DFT results

Calculations on Ir on the Al site in alpha-aluminum oxide (charge -2, spin 1, about C3 symmetry, nucleus: Al with 6 O at 1.78 to 2.00 Å, 3.63 Å from the atom with the most spin, mean of 3 alike) with r²SCAN on HSE06 geometries (remark: this charge is never the stable one; the isotropic part lacks core polarization) yield an isotropic ²⁷Al hyperfine coupling a of 2.05 MHz and an axial ²⁷Al hyperfine coupling b (A∥ = a + 2b) of 0.41 MHz.
With PBEsol on HSE06 geometries, we obtain for Mo on the Al site in aluminum nitride (charge +2, spin 1/2, about Cs symmetry, nucleus: Al with 4 N at 1.85 to 1.95 Å, 3.17 Å from the atom with the most spin, mean of 2 alike) (remark: the isotropic part lacks core polarization) an isotropic ²⁷Al hyperfine coupling a of 19.0 MHz and an axial ²⁷Al hyperfine coupling b (A∥ = a + 2b) of 1.70 MHz.